DFT results

GLLB-SC predicts that a sheet of WMoTe4 has a hole eff. mass (directional harmonic avg.) of 0.520 m_e. DFT-r2SCAN predicts that Ge$_{2}$SSe$_{3}$ (#5) (remark: doubtful) has a hole eff. mass (directional harmonic avg.) of 0.568 m_e. DFT (LDA) predicts that InAlS3 (R32) has a hole eff. mass (directional harmonic avg.) of 0.639 m_e. PBE+D3(BJ) gives Mo$_{2}$Se$_{3}$Te (#156) (biaxially strained by +1.5% in the (0001) plane, cell otherwise fixed) a hole eff. mass (directional harmonic avg.) of 1.026 m_e, a strain energy per atom of 5.920 meV atom⁻¹ and a mean in-plane stress (negative in compression) of 2.952 GPa. TPSS predicts that Al$_{3}$GaN$_{4}$ (#9) has a hole eff. mass (directional harmonic avg.) of 0.585 m_e. rev-vdW-DF2 predicts that Ge2Sc2S5 (P-3m1) has a hole eff. mass (directional harmonic avg.) of 0.543 m_e. DFT-PBEsol predicts that Zn$_{7}$MgO$_{8}$ (#6) has a hole eff. mass (directional harmonic avg.) of 0.507 m_e. r2SCAN+D4 predicts that Ba$_{3}$SSe$_{2}$ (#187) has a hole eff. mass (directional harmonic avg.) of 1.006 m_e.